Calculated properties

compound	space group	functional	remark	result
BaPtGeSi2	I4mm, no. 107	DFT (r2SCAN)	-	enthalpy of formation -0.66 eV/atom
Sc3IrO	Cmcm	DFT (r2SCAN)	-	Fermi-level DOS projected onto Sc 3d orbitals (per eV per Sc atom) 0.81; Fermi-level DOS projected onto Ir 5d orbitals (per eV per Ir atom) 0.36; Fermi-level DOS projected onto O 2p orbitals (per eV per O atom) 0.034
SrAg2In2	I4/mmm, no. 139	DFT (r2SCAN)	-	bulk resistivity times mean free path along the axis where the product is largest 16.1 ×10⁻¹⁶ Ω m²
La3Ni6Zn5	Immm	DFT (r2SCAN)	-	reflectivity (450 nm) 54 %; reflectivity (550 nm) 59 %; reflectivity (633 nm) 58 %; reflectivity (650 nm) 58 %
Fr2PdH4	P42/mnm, no. 136	r2SCAN+rVV10	-	shortest Pd–H bond length 1.65 angstrom; shortest Fr–H bond length 3.18 angstrom
RbScO2	R-3m	DFT (r2SCAN)	-	Pugh's ratio B/G 1.63; vl 6.48 km/s; transverse speed of sound 3.76 km/s; average speed of sound 4.18 km/s; θ_Debye 508 K; κph,min 1.3 W/(m K)
Li2MnSiSe4	Pmn21, no. 31	DFT (r2SCAN)	-	n-type DOS effective mass 2.0 m_0; effective density of states in the conduction band at 300 K 6.9e+19 cm^-3; energy separation to the next conduction band of the same spin 0.02 eV; hole mass 2.2 m_0; m*_DOS,h 2.7 m_0; hole effective density of states (Nv) at 300 K 1.1e+20 cm^-3
Ti4FePd3	P4/mmm	DFT (r2SCAN)	metallic, and in good metals electrons carry most of the heat	Pugh's ratio B/G 2.66; vl 5.40 km/s; transverse speed of sound 2.70 km/s; average speed of sound 3.03 km/s; θ_Debye 367 K; κph,min 0.99 W/(m K)